[r²SCAN+U] K5Np2F12 (P-1, #2): net spin moment = 0.37 μB/atom
[DFT-HSE06] Fr4TcO5 (I4, #79): computed Eg = 2.03 eV
[DFT-r2SCAN] VMnGa (I4mm, #107): bulk elastic modulus = 104 GPa
[DFT-r2SCAN] LaRuSbO (P4/nmm, #129): computed Eg = 0.00 eV
[DFT-r2SCAN] LaTh3N4 (Cmmm, #65): reflectance dip wavelength = 500 nm, reflectance at the dip minimum = 7 %
[r²SCAN+U] V2F7 (P21, #4): V/N = 14.2 Å³ per atom
[r²SCAN+rVV10 shifted to the HSE06 gap] Sr2SeBr2 (R-3m, #166): refractive index at 589 nm (E ⊥ c) = 1.97, refractive index along the c axis at 589 nm = 1.93
[r²SCAN+rVV10] Cs2YScSe4 (P-3m1): E_hull = 8 meV per atom, cohesive energy = 4.56 eV per atom, crystal density = 4.90 g/cm³
[r²SCAN+rVV10] CsBa2SnS4 (Cmcm, #63): colour parameter L* = 42, CIELAB a* = 0.00, b* = -7, CIELAB chroma = 7
[r²SCAN+rVV10] CeMgCl6 (C2/m, #12): formation energy from the elements = -2.22 eV per atom
[DFT-r2SCAN] K6BiF12 (R-3, #148): net spin moment = 0.05 μB/atom
[DFT-r2SCAN] Pd8Se (I4/mmm): C_abs/V of a small sphere in water (400–700 nm) = 16 μm²/μm³, C_abs/V of a small sphere in water (700–1350 nm) = 2.3 μm²/μm³